Relaxed structures from a DFT study of these cases:
- the reaction Sr* + CO(g) → Sr(CO)* at a top Sr atom (originally bonded to 7 F) on SrF2(111)
- the reaction Sr(CO)* + 2 F* → Sr vacancy + SrF2(CO)(g) at a top Sr atom (originally bonded to 7 F) on SrF2(111)
- the reaction Sr* + 2 F* → Sr vacancy + SrF2(g) at a top Sr atom (originally bonded to 7 F) on SrF2(111)
- the reaction Sr* + 2 F* + CO(g) → Sr vacancy + SrF2(CO)(g) at a top Sr atom (originally bonded to 7 F) on SrF2(111)
- the etch reaction SrF2(s) + CO(g) → SrF2(CO)(g) of bulk SrF2 (Fm-3m)
- a top Sr atom (originally bonded to 7 F) carrying 1 CO on SrF2(111)

They can include metastable forms and reference structures, such as a clean host or a free molecule. Learned potentials proposed many of the starting structures, and made any amorphous part.

A slab (1 C, 54 F, 1 O and 27 Sr atoms), relaxed in r2SCAN+rVV10 with the first 18 atoms held:
83
Lattice="12.2258 0 0 6.1129 10.5879 0 0 0 27.5" pbc="T T F"
F 2.039 3.528 6.001
F 6.114 3.528 6.001
F 10.19 3.528 6
F 4.077 7.057 6.001
F 8.152 7.057 6.001
F 12.227 7.057 6.001
F 6.114 10.587 6.001
F 10.19 10.587 6
F 14.265 10.586 6.001
Sr 4.076 2.352 6.808
Sr 8.152 2.352 6.808
Sr 12.227 2.352 6.808
Sr 6.114 5.881 6.809
Sr 10.189 5.881 6.808
Sr 14.265 5.881 6.808
Sr 8.152 9.41 6.808
Sr 12.227 9.41 6.808
Sr 16.302 9.41 6.809
F 2.039 1.175 7.651
F 6.114 1.175 7.651
F 10.19 1.175 7.653
F 4.076 4.705 7.652
F 8.152 4.704 7.653
F 12.227 4.704 7.653
F 6.114 8.234 7.652
F 10.19 8.234 7.651
F 14.265 8.234 7.652
F 4.077 2.352 9.284
F 8.151 2.351 9.285
F 12.228 2.351 9.285
F 6.115 5.881 9.285
F 10.189 5.882 9.284
F 14.265 5.881 9.285
F 8.151 9.41 9.284
F 12.228 9.41 9.284
F 16.303 9.411 9.285
Sr 2.039 1.175 10.127
Sr 6.114 1.175 10.128
Sr 10.19 1.178 10.132
Sr 4.077 4.705 10.128
Sr 8.153 4.704 10.131
Sr 12.225 4.703 10.132
Sr 6.114 8.233 10.129
Sr 10.189 8.234 10.128
Sr 14.265 8.234 10.128
F 4.076 -0.001 10.971
F 8.153 -0.001 10.974
F 2.039 3.528 10.973
F 6.114 3.528 10.974
F 10.189 3.529 10.972
F 4.077 7.057 10.975
F 8.152 7.058 10.975
F 12.228 7.057 10.974
F 6.115 10.586 10.974
F 2.04 1.175 12.604
F 6.111 1.173 12.603
F 10.193 1.178 12.614
F 4.077 4.706 12.607
F 8.151 4.706 12.612
F 12.227 4.701 12.614
F 6.114 8.233 12.607
F 10.19 8.238 12.604
F 14.267 8.233 12.606
Sr 4.077 -0.001 13.448
Sr 2.042 3.528 13.447
Sr 6.113 3.528 13.449
Sr 8.153 7.059 13.45
Sr 12.228 7.059 13.447
Sr 6.117 10.585 13.448
Sr 14.264 10.586 13.447
Sr 10.184 3.531 13.469
Sr 4.077 7.058 13.451
F 8.135 2.34 14.257
F 12.249 2.34 14.277
F 4.077 2.352 14.258
F 6.114 5.881 14.261
F 10.191 5.903 14.258
F 14.265 5.881 14.261
F 8.153 9.411 14.259
F 12.228 9.411 14.257
F 16.303 9.411 14.261
C 10.496 3.395 16.429
O 10.812 3.247 17.498

A molecule (1 C, 2 F, 1 O and 1 Sr atoms), relaxed in r2SCAN+rVV10:
5
pbc="F F F"
Sr -0.203 -1.02 0.956
F 0.449 -1.047 -1.092
F -2.193 -1.212 1.645
C 0.785 1.336 -0.321
O 1.163 1.943 -1.188
